Crystal & Theory & Remark & Decadic logarithm of the reaction rate constant in cm³ per molecule per second at 100 °C in the high-pressure limit & Decadic logarithm of the reaction rate constant in cm³ per molecule per second at 200 °C in the high-pressure limit & Decadic logarithm of the reaction rate constant in cm³ per molecule per second at 300 °C in the high-pressure limit & Decadic logarithm of the reaction rate constant in cm³ per molecule per second at 400 °C in the high-pressure limit \\
\hline
exchange reaction Ti(CH$_3$)Cl$_3$(g) + Si$_2$H$_6$(g) → TiH(CH$_3$)Cl$_2$(g) + SiH$_3$SiH$_2$Cl(g) & transition-state theory with Eckart tunneling on ωB97M-V//ωB97X-D3(BJ) & not checked against measurements & -30.9 & -27.4 & -25.2 & -23.6 \\
the gas-phase abstraction Al(CH3)2Cl + OH → Al(CH2)(CH3)Cl + H2O & transition-state theory with Eckart tunneling on PBE0-D3(BJ)//ωB97X-D3(BJ) & in ωB97M-V at 300 °C it's limited by collisions, so only an upper bound; overstated, as the saddle lies below the reactants; the pair may be trapped as a complex & -9.2 & -9.2 & -9.1 & -9.1 \\